(NH4)2ReCl6 (No. 225)
functional: r2SCAN+rVV10
largest site-resolved magnetic moment: 1.81 Bohr magnetons
saturation magnetization: 0.00 T
min(E_non-FM) − E_FM: -17 meV per magnetic atom

Mn3O4(OH)2 (No. 5)
functional: r2SCAN+U
largest site-resolved magnetic moment: 4.03 Bohr magnetons
saturation magnetization: 1.34 T
min(E_non-FM) − E_FM: 6 meV per magnetic atom

Gd2Rh2Pd2P3 (I-4m2)
functional: r²SCAN
largest site-resolved magnetic moment: 7.06 Bohr magnetons
saturation magnetization: 1.05 T
absolute value of the spin polarization at E_F: 22 %
min(E_non-FM) − E_FM: 6 meV per magnetic atom

MnNiSb (R-3m)
functional: r²SCAN
largest site-resolved magnetic moment: 4.00 Bohr magnetons
saturation magnetization: 0.95 T
absolute value of the spin polarization at E_F: 39 %
min(E_non-FM) − E_FM: 63 meV per magnetic atom
experimental value: MnNiSb (cubic, F-43m): saturation magnetisation = 0.84 T (298 K); MnNiSb (half-Heusler, F-43m): ordered moment = 3.85 μB (for Mn, spin moment only, XMCD sum rules)

ThMn2 (Fd-3m)
functional: r²SCAN
largest site-resolved magnetic moment: 3.81 Bohr magnetons
saturation magnetization: 0.00 T
absolute value of the spin polarization at E_F: 0.0 %
min(E_non-FM) − E_FM: -165 meV per magnetic atom

NH4CoF3 (No. 140)
functional: r2SCAN+rVV10
largest site-resolved magnetic moment: 2.56 Bohr magnetons
saturation magnetization: 0.00 T
min(E_non-FM) − E_FM: -61 meV per magnetic atom

Ac2MgVO6 (No. 53)
functional: r2SCAN+U
largest site-resolved magnetic moment: 0.76 Bohr magnetons
saturation magnetization: 0.00 T
min(E_non-FM) − E_FM: -42 meV per magnetic atom

KLiMnSe2 (No. 119)
functional: r²SCAN
largest site-resolved magnetic moment: 4.19 Bohr magnetons
saturation magnetization: 0.00 T
min(E_non-FM) − E_FM: -112 meV per magnetic atom

Eu2IrH5 (No. 107)
functional: r²SCAN
largest site-resolved magnetic moment: 6.75 Bohr magnetons
saturation magnetization: 1.55 T
min(E_non-FM) − E_FM: 9 meV per magnetic atom

Cs2PuO2Cl4 (cesium plutonyl chloride) (No. 12)
functional: r2SCAN+rVV10
remark: the magnetic order is undecided
largest site-resolved magnetic moment: 1.63 Bohr magnetons
saturation magnetization: 0.09 T
min(E_non-FM) − E_FM: 0.0 meV per magnetic atom

MnCoIrSi (P42/mmc)
functional: r²SCAN
largest site-resolved magnetic moment: 3.47 Bohr magnetons
saturation magnetization: 1.18 T
absolute value of the spin polarization at E_F: 100 %
min(E_non-FM) − E_FM: 152 meV per magnetic atom

NaMnCrF6 (No. 102)
functional: r2SCAN+U
largest site-resolved magnetic moment: 4.26 Bohr magnetons
saturation magnetization: 0.82 T
min(E_non-FM) − E_FM: 2 meV per magnetic atom
experimental value: NaMnCrF6 (phase not stated): saturation moment per atom = 0.67 μB (4.2 K)

K2CoPdF6 (No. 123)
functional: r2SCAN+U
largest site-resolved magnetic moment: 2.59 Bohr magnetons
saturation magnetization: 0.00 T
min(E_non-FM) − E_FM: -211 meV per magnetic atom

CoTaN2 (No. 194)
functional: r²SCAN
largest site-resolved magnetic moment: 2.08 Bohr magnetons
saturation magnetization: 0.60 T
absolute value of the spin polarization at E_F: 29 %
min(E_non-FM) − E_FM: 22 meV per magnetic atom

Cs2HgPdCl6 (No. 123)
functional: r2SCAN+rVV10
largest site-resolved magnetic moment: 0.87 Bohr magnetons
saturation magnetization: 0.00 T
min(E_non-FM) − E_FM: -100 meV per magnetic atom

NbMoF6 (No. 225)
functional: r2SCAN+U
largest site-resolved magnetic moment: 1.70 Bohr magnetons
saturation magnetization: 0.08 T
min(E_non-FM) − E_FM: -85 meV per magnetic atom